## Zr3SnO8 [Immm, #71]
MACE-MPA-0 (machine-learned potential) results
energy of mixing ΔE_mix (reference states: SnO2 and ZrO2, both in space group P42/mnm): 26.87 meV/atom

## (001) LiTiSi2O6 surface [C2/c, #15], film thickness 7.4 Å
DFT-PBEsol results
highest spin moment of any atom: 0.077 μ_B

## β-silylpotassium [Pnma, #62], neutral silicon monovacancy, 40 atoms per supercell, pure elements as reference
DFT-PBEsol results
formation enthalpy: 0.9 eV

## (001) Ba4PtP surface [C2/c, #15], film thickness 9.5 Å
DFT-r2SCAN results
calculated band-gap energy: 0.0 eV